First-principles data

Calculations on Ga4AuCu3Sc4 in Pm, no. 6 with TM yield an average DOS within approximately ±0.4 eV of the Fermi level of 0.561 states/eV per atom.
With vdW-DF, we obtain for La incorporated on the Ba sublattice in Pt4BaSi4 in I4/m, no. 87 (substituted fraction x = 1/4) an average DOS within approximately ±0.4 eV of the Fermi level of 0.329 states/eV per atom.
Calculations on Cu substituting for In (site 2 of 2) in InSb-IV in Cmcm (1 in 12) with DFT (PBEsol) yield an average DOS within approximately ±0.4 eV of the Fermi level of 0.403 states/eV per atom.
With DFT-LDA, we obtain for a neutral native Ba interstitial in Sr7Ba2 in P-3m1, no. 164 (36-atom simulation cell) an average DOS within approximately ±0.4 eV of the Fermi level of 1.177 states/eV per atom.
With DFT (PBEsol), we obtain for neutral N at an interstitial site in Rh7Nb3 in P-1, no. 2 (30-atom simulation cell) an average DOS within approximately ±0.4 eV of the Fermi level of 0.664 states/eV per atom.
With HSE06 hybrid DFT, we obtain for a neutral Sr monovacancy in RuSrGe3 in P63/mmc, no. 194 (30-atom simulation cell) an average DOS within approximately ±0.4 eV of the Fermi level of 0.330 states/eV per atom.
With BEEF-vdW, we obtain for L12 Pt3Fe (remark: not the ground state) an average DOS within approximately ±0.4 eV of the Fermi level of 1.079 states/eV per atom, a spin polarisation near the Fermi level of -41.55 % and a max. atomic spin moment ms of 3.182 Bohr magnetons. Experiment gives it an ordered moment of 3.3 μB (Cu3Au type, for Fe, atomically ordered, neutron diffraction).
Calculations on As incorporated on the Ge sublattice (site 1 of 2) in Fe3Mn3Ge2 in P-6m2, no. 187 (substituted fraction x = 1/6) with HISS (remark: doubtful: the cells may be in different spin or electronic states, so their differences needn't come from the stated change) yield an average DOS within approximately ±0.4 eV of the Fermi level of 0.224 states/eV per atom, a spin polarisation near the Fermi level of 0.50 %, a M_tot per cell of 61.55 Bohr magnetons and a max. atomic spin moment ms of 4.090 Bohr magnetons.
Calculations on Ga3Au4Sb3 in P3m1, no. 156 with optPBE-vdW yield an average DOS within approximately ±0.4 eV of the Fermi level of 0.366 states/eV per atom.
Calculations on Mn4WTi in F-43m, no. 216 with HISS yield an average DOS within approximately ±0.4 eV of the Fermi level of 0.654 states/eV per atom.
With DFT-LDA, we obtain for Pt4S2Se3Te3 in P1 an average DOS within approximately ±0.4 eV of the Fermi level of 0.332 states/eV per atom.
With DFT (PBEsol), we obtain for Co incorporated on the Pd sublattice (10-fold site) in Pd7ScP2 in I4/mmm, no. 139 (substituted fraction x = 1/35) an average DOS within approximately ±0.4 eV of the Fermi level of 0.367 states/eV per atom.